DFT results

crystal, case, method, remark, deformation energy of the substrate [eV], deformation energy of the adsorbate [eV], interaction energy of the deformed adsorbate and surface [eV], nonlocal correlation contribution to the adsorption energy (dispersion) [eV]
Hf(NEtMe)4 adsorbed on bare C54-TiSi2(001), molecularly adsorbed at 0.64 per nm², r2SCAN+rVV10, "the thin slab distorts; the surface is metastable, as it has a lower form", 0.59, 3.52, -7.03, -1.25